DFT results

Task: estimate the HSE06+D3(BJ) result for an O vacancy near the interface of amorphous SiO<sub>2</sub> on monolayer MoS<sub>2</sub> (SiO<sub>2</sub> (amorphous), 7.5 Å in from interface 1, site with silicon coordination 2, μ<sub>e</sub> at the valence band top of MoS<sub>2</sub> (monolayer), energy referred to O<sub>2</sub> molecules) (remark: one site in one model; includes a wider rearrangement of the stack; not converged with the cell's size; not checked against measurements).
Answer: defect formation energy in charge state +2 5.89 eV

Task: estimate the rev-vdW-DF2//r²SCAN+rVV10 result for the reaction SnH2* → Sn* + H2(g) (elimination from an adsorbed fragment; the group's H leaves with one of its own H atoms) bridging neighbouring atoms of two dimers in one row (Ge and Ge) on otherwise clean Ge(001)-2×1 (2.56 nm² cell) (remark: not checked against measurements; a state with two lone dangling bonds may have a lower, spin-polarized form; the surface rearranged as it relaxed).
Answer: ΔE‡ 0.74 eV and energy barrier of the reverse surface reaction, from adsorbed products 0.88 eV